When ReSeS in P-3m1 is calculated with rev-vdW-DF2, the DOS within ~0.4 eV of EF is 0.914 states/eV per atom.
We ran TPSS on Nb2MoReS8 (niobium molybdenum rhenium sulfide) in No. 25 (+1.6% uniaxial strain along [100]) and found that its DOS within ~0.4 eV of EF is 0.240 states/eV per atom.